| formula | symmetry | case | functional | remark | surface energy σ [J/m2] |
|---|---|---|---|---|---|
| Ga3Al2P5 | Imm2 | (100) surface, 7.7 Å film | HISS | doubtful: it includes the strain energy of another functional's geometry | 1.00 |